DFT results

Calculations on C5H9N3O in P21/c with r2SCAN+rVV10 yield a calculated least direct gap of 4.53 eV.
With r2SCAN+U, we obtain for rhombohedral Ni5 O24 P6 Te1 in R3 a calculated least direct gap of 0.15 eV and a calculated band gap with spin-orbit coupling of 0.14 eV.
With hybrid DFT (HSE06), we obtain for hexagonal Am1 H3 O3 in P6_3/m a calculated least direct gap of 3.33 eV.
With hybrid DFT (HSE06), we obtain for monoclinic Cu2 Hg1 S3 Se1 Sn1 in Cm a calculated least direct gap of 0.62 eV, a calculated band gap with spin-orbit coupling of 0.61 eV and a calculated least direct gap with spin-orbit coupling of 0.61 eV.
With hybrid DFT (HSE06), we obtain for C10H10Br2N6O2Zn in P21/m a calculated least direct gap of 3.32 eV and a calculated band gap with spin-orbit coupling of 3.20 eV.
Calculations on orthorhombic Mn1 O3 Rb2 in Cmcm with hybrid DFT (HSE06) yield a calculated least direct gap of 2.83 eV.
Calculations on CsSrNp2O7 in P4/mmm with hybrid DFT (HSE06) yield a calculated least direct gap of 2.32 eV.
With GW (G0W0 from r2SCAN), we obtain for AlGeP in P3m1 a calculated least direct gap of 1.94 eV, a quasiparticle weight at valence top of 0.78, a quasiparticle weight at conduction bottom of 0.79, a calculated band gap with spin-orbit coupling of 1.42 eV and a calculated least direct gap with spin-orbit coupling of 1.86 eV.
With r2SCAN+rVV10, we obtain for monoclinic Fr1 O1 Tl1 in C2/m a calculated least direct gap of 1.80 eV, a calculated band gap with spin-orbit coupling of 1.50 eV and a calculated least direct gap with spin-orbit coupling of 1.77 eV.
Calculations on monoclinic Bi1 O13 P3 Sr4 in P2_1/m with hybrid DFT (HSE06) yield a calculated least direct gap of 5.69 eV, a calculated band gap with spin-orbit coupling of 4.82 eV and a calculated least direct gap with spin-orbit coupling of 4.82 eV.
With hybrid DFT (HSE06), we obtain for tetragonal Ag1 Cl6 Cs2 H1 in P4_2/mnm a calculated least direct gap of 1.94 eV and a calculated band gap with spin-orbit coupling of 1.93 eV.
Calculations on cubic Eu1 F6 Fr2 K1 in Fm-3m with hybrid DFT (HSE06) yield a calculated least direct gap of 5.31 eV.
Calculations on monoclinic Ca5 Ge2 N6 in C2/m with DFT (r2SCAN) yield a calculated least direct gap of 2.86 eV.
Calculations on hexagonal Ba1 O9 Si3 Sn1 in P-6c2 with hybrid DFT (HSE06) yield a calculated least direct gap of 6.02 eV, a calculated band gap with spin-orbit coupling of 5.80 eV and a calculated least direct gap with spin-orbit coupling of 6.02 eV.
With hybrid DFT (HSE06), we obtain for hexagonal La1 Mg3 P3 in P6_3/mmc a calculated least direct gap of 1.93 eV and a calculated band gap with spin-orbit coupling of 1.42 eV.
With hybrid DFT (HSE06), we obtain for TlMnRuO6 in P312 a calculated least direct gap of 2.18 eV.